First-principles data

Compound  Space group  Case  Method  Remark  Equilibrium activation energy of diffusion by Ni vacancies, from its most stable site (Ni-rich) [eV]  Equilibrium activation energy of diffusion by Ni vacancies, from its most stable site (Al-rich) [eV]
Ni2Al3  P-3m1  solute Co atoms, rich limits from the elemental reference phases or the onset of spontaneous vacancy formation, neglecting secondary compound phases  r²SCAN  this method missed its lab check  4.73  3.13